Simulation summary

* Cd2CaO3 (Cmcm), temperature: 300: HSE06 BTE-predicted c-direction phonon thermal conductivity κph at 300 K in HSE06 17.52 W m⁻¹ K⁻¹
* AlGaAsP (R3m), temperature: 300: HSE06 BTE-predicted c-direction phonon thermal conductivity κph at 300 K in HSE06 39.36 W m⁻¹ K⁻¹
* AgAlSnS4 (I-4), temperature: 300: HSE06 BTE-predicted c-direction phonon thermal conductivity κph at 300 K in HSE06 2.46 W m⁻¹ K⁻¹
* BaTa2O3(PO4)2 (R-3c), temperature: 300: HSE06 BTE-predicted c-direction phonon thermal conductivity κph at 300 K in HSE06 0.91 W m⁻¹ K⁻¹
* La2Sr2O5 (Cmce), temperature: 300: HSE06 BTE-predicted c-direction phonon thermal conductivity κph at 300 K in HSE06 2.05 W m⁻¹ K⁻¹
* LiGe2N3 (Cmc2_1), temperature: 300: HSE06 BTE-predicted c-direction phonon thermal conductivity κph at 300 K in HSE06 56.73 W m⁻¹ K⁻¹
* In8Ba8O19 (Cm), temperature: 300: HSE06 BTE-predicted c-direction phonon thermal conductivity κph at 300 K in HSE06 1.78 W m⁻¹ K⁻¹
* CdHgTe2 (P-4m2), temperature: 300: HSE06 BTE-predicted c-direction phonon thermal conductivity κph at 300 K in HSE06 1.47 W m⁻¹ K⁻¹